Simulation summary

SnMgSTe (Pmn2₁); rev-vdW-DF2; ΔE_f: -0.82 eV per atom